{"compound": "cubic rocksalt (B1) GaN with magnesium and niobium substituting 8.33% and 4.17% of the cations, respectively", "system": "fully relaxed Ga42Mg4Nb2N48 supercell, one special quasi-random structure", "method": "r2SCAN meta-GGA", "remark": "not checked against measurements", "lattice parameter a [Å]": 4.244}
{"compound": "a-SiO2 (4.1 OH/nm²)", "system": "benzoic acid adsorbed, 1.45 nm² supercell, gas pressure 10 Pa", "method": "transition-state theory on rev-vdW-DF2//r2SCAN+rVV10", "remark": "not checked against measurements; one patch of a glass that a learned potential made; the slab has a lower form", "log10(equilibrium coverage) of the molecularly adsorbed species at 250 °C, as a fraction of sites and with reactions neglected": -2.8}